Calculated properties

HSE06-D3(BJ)//r2SCAN+rVV10 gives the etch step (*Si)GeH2(OH) + HF(g) → *SiH + GeH2F(OH)(g) (HF breaking the last Ge-Si back bond) on Si(111) capped by a monolayer of H, one on each topmost Si (1.15 nm² supercell) (remark: not checked against measurements) an initial-state adsorption energy E_ads (negative values indicate binding) of -0.52 eV, an E_rxn, isolated reactants to isolated products of -0.02 eV, a final-state energy before desorption, relative to the separated reactants of -0.27 eV and a desorption energy of the product molecule of 0.25 eV.

HSE06-D3(BJ)//r2SCAN+rVV10 gives the reaction O-Mo(NtBu)2(NMe2)* + H2S → O-Mo(NtBu)2(SH)* + HNMe2 (co-reactant's ligand exchange; following O-H* + Mo(NtBu)2(NMe2)2 → O-Mo(NtBu)2(NMe2)* + HNMe2; the grafted Mo is bonded to one O of the surface) on low-cristobalite SiO₂(101) with 4.9 single silanol groups per square nanometre (1.63 nm² supercell) (remark: not checked against measurements) a binding energy before reaction (negative if bound) of -0.51 eV, an energy of reaction between isolated reactants and isolated products of -0.05 eV, an E(separated products, best site found) − E(separated reactants) of -0.34 eV, a product-complex energy relative to the separated reactants (products adsorbed, not yet desorbed) of -0.44 eV and a desorption energy E_des (gaseous product) of 0.40 eV.